DFT results

Q: What does mBEEF give for CrB-type YGe(110) (slab thickness = 11.8 Å)?
A: The density of states within about 0.2 eV of the Fermi level is 0.654 states/eV per atom.